Calculated properties

- CsRbMg₂Cl₆ (space group P6̄m2, No. 187): HSE06 (remark: doubtful: it includes the strain energy of another functional's geometry) energy relative to the composition-weighted average of CsMgCl₃ and RbMgCl₃ in their P63/mmc forms 1.637 meV/atom